Simulation summary

LiZrS2 in R-3m by r2SCAN+rVV10 => magnetization M 0.0 μB/atom
CeF6Hg3Se2 in P321 by r2SCAN+D4 => magnetization M 0.0 μB/atom
Cu2S4Sb in P-3m1 by r2SCAN => magnetization M 0.0 μB/atom
CdNa2S4Ti in I-4 by r2SCAN+rVV10 => magnetization M 0.0 μB/atom
AgS2Sm in R-3m by r2SCAN+rVV10 (remark: 4f moments left out) => magnetization M 0.0 μB/atom
ZrO(CO3) in Amm2 by r2SCAN+rVV10 => magnetization M 0.0 μB/atom
Ti2MoPt in Fm-3m by r2SCAN => magnetization M 0.0 μB/atom
Ba2HfO4 in Pnma by r2SCAN => magnetization M 0.0 μB/atom
CrSeI in F-43m by r2SCAN => magnetization M 1.0 μB/atom
Ge2PdPtSe2 in P21 by r2SCAN+rVV10 => magnetization M 0.0 μB/atom
NbW in Cmme by r2SCAN => magnetization M 0.0 μB/atom
RbNaNb2O6 in R3 by r2SCAN+rVV10 => magnetization M 0.0 μB/atom
cadmium orthosilicate in I4/mmm by HSE06 => magnetization M 0.0 μB/atom
HfPtS2Se2 in P-3m1 by r2SCAN+D4 => magnetization M 0.0 μB/atom
Cl5CsHg2 in P31m by r2SCAN+rVV10 => magnetization M 0.0 μB/atom
BaGePd2 in P63/mmc by r2SCAN => magnetization M 0.0 μB/atom
Br2IRbSn in P4/mbm by r2SCAN+rVV10 => magnetization M 0.0 μB/atom
Mg3NO3Sc in P4/nmm by HSE06 => magnetization M 0.0 μB/atom
BSe2Ta2 in P-3m1 by PBE => magnetization M 0.0 μB/atom
GdH3Ni in Cmcm by r2SCAN => magnetization M 1.6 μB/atom
PbTe5Zn4 in P3m1 by r2SCAN => magnetization M 0.0 μB/atom
F6LiRb2Y in Fm-3m by r2SCAN => magnetization M 0.0 μB/atom
LiAuNb2O6 in R3 by r2SCAN+rVV10 => magnetization M 0.0 μB/atom
IrSb in P63/mmc by r2SCAN => magnetization M 0.0 μB/atom
La2I3Cl3 in P-6 by HSE06+D3 => magnetization M 0.0 μB/atom
IrPoI in C2/m by r2SCAN+rVV10 => magnetization M 0.0 μB/atom
PdPt in P63/mmc by r2SCAN => magnetization M 0.4 μB/atom
CsHgSiTe3 in P-1 by r2SCAN+rVV10 => magnetization M 0.0 μB/atom
ScZr3Ni2 in Cmmm by r2SCAN (remark: the magnetic order is undecided) => magnetization M 0.1 μB/atom
tin(IV) selenide in I-42d by r2SCAN+rVV10 => magnetization M 0.0 μB/atom
HfLiPd2 in Fm-3m by r2SCAN => magnetization M 0.0 μB/atom
Ag2La2O10Ti3 in I4/mmm by r2SCAN => magnetization M 0.0 μB/atom